Computed values

When Nb2I10 (solid) (molecular crystal, space group P-1, 1 formula unit per primitive cell) is calculated with rev-vdW-DF2 (remark: the crystal's vibrations may need more k-points), the lowest optical phonon wavenumber at Γ is 28 cm-1.